1. Ti$_{3}$ZrS$_{3}$Se$_{5}$ (Cm), at 8 GPa: r2SCAN+D3(BJ) distance from sulfur to the furthest atom in its first coordination sphere 2.484 angstrom, volume change -13.25 %
2. Bi$_{2}$YS$_{4}$I (C2/m): r2SCAN (remark: doubtful: it relaxed to a cell whose proportions differ from the given one's by over 8%) E$_{f}$ -1.08 eV per atom